With HSE06 (relaxed in HSE06), we obtain for substitutional F on the O site in amorphous In-Ga-O (In:Ga = 3:1) (on a threefold-coordinated O site with Ga (1.84, 1.88 Å) and In (2.18 Å) neighbors in the pristine host) (remark: a learned potential made the glass; not checked against measurements; one site in one model) a transition level below conduction band (+1/-1) of -0.80 eV. Calculations on N on O's site in amorphous InGaZnO4 (cooled at 270 K/ps) (at an O site originally bonded to Ga at 1.87 Å, Ga at 1.92 Å, In at 2.18 Å, Zn at 2.22 Å) with r2SCAN (remark: a learned potential made the glass; not checked against measurements, and a related check on crystals missed; the RPA puts such levels lower in energy; one site in one model; may include the glass's own relaxation) yield a transition level below conduction band (+1/-1) of 0.73 eV. Calculations on an O vacancy with two H inside, in amorphous InGaZnO (cation ratio In:Ga:Zn = 1:1:2) (averaged across sites) with HSE06 (relaxed in HSE06) (remark: a learned potential made the glass; not checked against measurements; the RPA puts such levels lower in energy) yield a transition level below conduction band (+2/0) of -0.33 eV and a transition level below conduction band (+2/0, after any downhill hop at each charge) of -0.24 eV. Calculations on N occupying the oxygen site in amorphous 2:1:1 In-Ga-Zn oxide (former O site (originally 2 × Ga at 1.86/1.88 Å, 1 × Zn at 2.10 Å, 1 × In at 2.14 Å)) with HSE06 (relaxed in HSE06) (remark: a learned potential made the glass; not checked against measurements, and a related check on crystals missed; the RPA puts such levels lower in energy; one site in one model) yield a transition level below conduction band (+1/-1) of 0.96 eV. With HSE06, we obtain for O_i in a-In-Ga-O (In:Ga = 1:5) (at a site where it rests at charge 0 as a peroxide ion, with O bonded to Ga at 1.88 Å, Ga at 1.96 Å, and O bonded to Ga at 1.87 Å) (remark: a learned potential made the glass; not checked against measurements, and a related check on crystals missed; a single hole may be bound too weakly; one site in one model) a transition level below conduction band (0/-1) of 0.81 eV, a transition level below conduction band (-1/-2) of 1.59 eV, a transition level above valence band (0/-1) of 1.98 eV and a transition level above valence band (-1/-2) of 1.20 eV. With HSE06 (relaxed in HSE06), we obtain for substitutional F on the O site in amorphous In-Zn-O (In:Zn = 1:1) (averaged across sites) (remark: a learned potential made the glass; not checked against measurements; some sites trap no further electrons; some of its traps are shallow in r2SCAN, and may ionise in a larger cell) a transition level below conduction band (+1/-1) of -1.09 eV. With HSE06, we obtain for oxygen interstitial defect in amorphous In-Ga-Zn oxide of metal composition In:Ga:Zn = 1:4:1 (at a site where it rests at charge 0 as a peroxide ion, with O bonded to Zn at 1.96 Å, Ga at 2.08 Å, and O bonded to Ga at 1.88 Å, Zn at 2.08 Å) (remark: a learned potential made the glass; not checked against measurements, and a related check on crystals missed; the RPA puts such levels lower in energy; one site in one model) a transition level below conduction band (0/-2) of 0.82 eV. Calculations on substitutional F on the O site in amorphous Ga-Zn-O (Ga:Zn = 1:1) (on a threefold-coordinated O site with Ga (1.84, 1.89 Å) and Zn (1.91 Å) neighbors in the pristine host) with DD-PBE0 (remark: a learned potential made the glass; not checked against measurements; one site in one model; includes a lasting rearrangement of the glass) yield a transition level below conduction band (+1/-1) of 0.42 eV. Calculations on a +2 charged peroxide defect (self-trapped holes) in amorphous In₂O₃ (localized within a few Å of an O site at the valence band maximum, originally coordinated by three In at 2.09, 2.15 and 2.25 Å) with DD-PBE0 (remark: a learned potential made the glass; not checked against measurements, and a related check on crystals missed; one site in one model) yield a transition level below conduction band (+2/0) of 1.31 eV and a transition level above valence band (+2/0) of 1.44 eV. Calculations on oxygen interstitial defect in amorphous In-Ga-Zn oxide of metal composition In:Ga:Zn = 1:3:6 (at a site where it rests at charge 0 as a peroxide ion, with O bonded to Ga at 1.94 Å, Ga at 1.97 Å, Zn at 2.35 Å, and O bonded to Zn at 2.06 Å, Zn at 2.32 Å, Zn at 2.49 Å) with DD-PBE0 (remark: a learned potential made the glass; not checked against measurements, and a related check on crystals missed; one site in one model) yield a transition level below conduction band (0/-2) of 1.87 eV and a transition level above valence band (0/-2) of 1.56 eV. With HISS, we obtain for O_i in a-In-Ga-O (In:Ga = 2:1) (at a site where it rests at charge 0 as a peroxide ion, with O bonded to Ga at 2.14 Å, In at 2.24 Å, In at 2.44 Å, and O bonded to Ga at 2.05 Å, In at 2.23 Å, In at 2.40 Å, In at 2.63 Å) (remark: a learned potential made the glass; not checked against measurements, and a related check on crystals missed; one site in one model) a transition level below conduction band (0/-2) of 1.72 eV and a transition level above valence band (0/-2) of 1.75 eV. Calculations on N on O's site in amorphous In-Ga-Zn oxide (In:Ga:Zn = 3:1:2) (at an O site originally bonded to Zn at 1.93 Å, Zn at 1.94 Å, In at 2.05 Å) with HISS (remark: a learned potential made the glass; not checked against measurements, and a related check on crystals missed; a single hole may be bound too weakly; one site in one model) yield a transition level below conduction band (+1/0) of 1.51 eV, a transition level below conduction band (0/-1) of 0.38 eV, a transition level above valence band (+1/0) of 1.58 eV and a transition level above valence band (0/-1) of 2.72 eV. With r2SCAN, we obtain for N occupying the oxygen site in amorphous 5:1:6 In-Ga-Zn oxide (on the site of a host O formerly bound to Zn (1.91 Å), Zn (1.93 Å), Zn (1.94 Å) and Zn (1.98 Å)) (remark: a learned potential made the glass; not checked against measurements, and a related check on crystals missed; a single hole may be bound too weakly; one site in one model) a transition level below conduction band (0/-1) of 0.36 eV and a transition level above valence band (0/-1) of 0.75 eV. With r2SCAN, we obtain for oxygen interstitial defect in amorphous In-Ga-Zn oxide of metal composition In:Ga:Zn = 4:2:3 (at a site where it rests at charge 0 as a peroxide ion, with O bonded to In at 2.12 Å, In at 2.20 Å, In at 2.55 Å, and O bonded to Zn at 1.94 Å, In at 2.18 Å, Ga at 2.23 Å) (remark: a learned potential made the glass; not checked against measurements, and a related check on crystals missed; a single hole may be bound too weakly; one site in one model; includes a lasting rearrangement of the glass) a transition level below conduction band (0/-1) of 0.47 eV, a transition level below conduction band (-1/-2) of 0.88 eV, a transition level above valence band (0/-1) of 0.79 eV and a transition level above valence band (-1/-2) of 0.37 eV. Calculations on substitutional N on the O site in amorphous In-Ga-O (In:Ga = 1:1) (at an O site with original Ga–O bond lengths of 1.85, 1.88 and 2.04 Å) with DD-PBE0 (remark: a learned potential made the glass; not checked against measurements, and a related check on crystals missed; one site in one model) yield a transition level below conduction band (+1/-1) of 0.85 eV and a transition level above valence band (+1/-1) of 2.86 eV. Calculations on substitutional N on the O site in amorphous In-Zn-O (In:Zn = 1:2) (parent site O, CN = 4: Zn (1.96 Å), In (2.22, 2.23, 2.26 Å)) with HISS (remark: a learned potential made the glass; not checked against measurements, and a related check on crystals missed; a single hole may be bound too weakly; one site in one model) yield a transition level below conduction band (+1/0) of 1.44 eV, a transition level below conduction band (0/-1) of 1.19 eV, a transition level above valence band (+1/0) of 1.46 eV and a transition level above valence band (0/-1) of 1.71 eV.